First-principles data

The nitrogen-nitrogen pair (NO–NO) in monoclinic ZrO2 [#14] (charge +3, spin 1/2, on the O site with 3 Zr at a mean 2.09 Å and the O site with 3 Zr at a mean 2.09 Å, about C1 symmetry, nucleus: O with 4 Zr at 2.05 to 2.34 Å, 3.64 Å from the atom with the most spin) was studied in DFT-HSE06, where its local p-channel spin population (PAW-sphere projection) equals 0.008 electrons.
Within DFT-HSE06, the vacancy-strontium pair (VO–SrHf) in monoclinic HfO2 (charge -1, spin 1/2, on the O site with 3 Hf at a mean 2.08 Å, about C1 symmetry, nucleus: O with 3 Hf at 2.05 to 2.16 Å, 3.72 Å from the atom with the most spin) is found to have a local p-channel spin population (PAW-sphere projection) of 0.005 electrons.
Within DFT-HSE06, interstitial Pt in α-Al2O3 [R-3c] (charge +1, spin 1/2, about C1 symmetry, nucleus: O with 3 Al at 1.86 to 1.94 Å and 1 Pt at 2.02 Å, 2.02 Å from the atom with the most spin) is found to have a local p-channel spin population (PAW-sphere projection) of 0.073 electrons.